First-principles data

At the r²SCAN level, Ba2NbO3(BO3) (space group #160) shows a volume per atom of 14.4 Å3/atom.